MgB4 (Pnma) | SCAN+rVV10 | effective mass of electrons: 0.45 mₑ
Tl2PdF3Br (Amm2), +2.25% shear strain between [001] and [100] | MS0 | effective mass of electrons: 0.88 mₑ
monoclinic Cu4Al2InBS8 (C2, monoclinic), -1% biaxial strain in the (001) plane | GGA-PBEsol | effective mass of electrons: 0.22 mₑ
monoclinic C2H2N6O4 (P21/c, monoclinic) | rVV10 (remark: doubtful) | effective mass of electrons: 7.75 mₑ
Lu2SeO5 (Aem2) | rVV10 (remark: doubtful) | effective mass of electrons: 1.74 mₑ
triclinic BaSc2Se4O12 (P-1, triclinic) | GGA-PBEsol (remark: doubtful) | effective mass of electrons: 1.36 mₑ
tetragonal lead cadmium fluoride PbCdF4 (P4/mmm, tetragonal), at 20 GPa | r2SCAN meta-GGA | effective mass of electrons: 0.44 mₑ
triclinic C10H6Cl2N2S2 (P-1, triclinic), at 2 GPa | HSE06+D3 | effective mass of electrons: 0.85 mₑ
La2Y3LuO9 (P3m1) | mBJ (remark: doubtful) | effective mass of electrons: 7.25 mₑ
monoclinic C6H18Cl4P2Si (P21/c, monoclinic), at 1 GPa | TASK (remark: doubtful) | effective mass of electrons: 2.35 mₑ
hexagonal rubidium sodium phosphide Rb2NaP (P63/mmc, hexagonal) | DFT-LDA | effective mass of electrons: 0.13 mₑ
cubic perovskite barium metasilicate | GGA-PBEsol | effective mass of electrons: 0.24 mₑ
tetragonal lithium barium copper oxide LiBa2CuO4 (P4/mmm, tetragonal) | r2SCAN meta-GGA (remark: doubtful) | effective mass of electrons: 1.37 mₑ
hexagonal cesium rubidium sodium arsenide CsRbNaAs (P63mc, hexagonal), at 1 GPa | TASK | effective mass of electrons: 0.29 mₑ
monoclinic yttrium scandium oxide YScO4 (Cm, monoclinic), +0.5% biaxial strain in the (001) plane | HSE06 hybrid DFT | effective mass of electrons: 1.37 mₑ
CH4N2Se (P21212), at 3 GPa | r²SCAN+D3(BJ) | effective mass of electrons: 1.13 mₑ
tetragonal barium cadmium nitride Ba2CdN2 (I4/mmm, tetragonal), +1% uniaxial strain along [110] | GGA-PBEsol (remark: doubtful: the gap is so narrow that the bands may be inverted) | effective mass of electrons: 0.80 mₑ
Ca2B2SiO7 (P-421m), +2% uniaxial strain along [100] | GGA-PBEsol | effective mass of electrons: 0.55 mₑ
hexagonal tungsten trioxide (P6/mmm, hexagonal), +1% biaxial strain in the (11-20) plane | DFT-LDA | effective mass of electrons: 0.22 mₑ; vs measured: unstrained WO3 (P21/c): electron mass 0.9 m_e (298 K, approximate value)
rhombohedral Pb3CdSe2Te2 (R-3m, rhombohedral), on the lattice of Pb3ZnSe2Te2 | r2SCAN meta-GGA | effective mass of electrons: 0.16 mₑ
rhombohedral bismuth scandium chloride BiScCl6 (R-3, rhombohedral) | GGA-PBEsol | effective mass of electrons: 0.72 mₑ
SrB2PtO6 (R-3), -3.6% biaxial strain in the (0001) plane | GGA-PBEsol | effective mass of electrons: 2.35 mₑ
pyrite-type SiN2, -2.4% biaxial strain in the (001) plane | SCAN+rVV10 | effective mass of electrons: 0.68 mₑ
tetragonal MnGe4S5 (I4, tetragonal) | PBEsol+U+SOC (remark: not the ground state; doubtful: the gap is so narrow that the bands may be inverted) | effective mass of electrons: 0.20 mₑ
monoclinic silver zinc indium telluride AgZnInTe3 (Cm, monoclinic) | mBJ | effective mass of electrons: 0.14 mₑ
orthorhombic copper zinc germanium sulfide, -0.8% uniaxial strain along [010] | GGA-PBEsol | effective mass of electrons: 0.13 mₑ
sanmartinite (zinc tungstate), on the lattice of MnWO4 | SCAN | effective mass of electrons: 1.44 mₑ
monoclinic lithium bismuth oxide Li3BiO4 (P2/c, monoclinic) | GGA-PBEsol | effective mass of electrons: 0.48 mₑ
rhombohedral cesium cobalt sulfide CsCoS2 (R3m, rhombohedral), on the lattice of CsIrS2 | MVS | effective mass of electrons: 0.74 mₑ
AlNbO4 (P2/c) | TASK | effective mass of electrons: 1.65 mₑ
monoclinic benzonitrile (Pc, monoclinic) | HISS+SOC | effective mass of electrons: 1.94 mₑ
monoclinic tungsten chromium oxide W3CrO12 (Cm, monoclinic), at 15 GPa | r2SCAN meta-GGA (remark: doubtful) | effective mass of electrons: 1.43 mₑ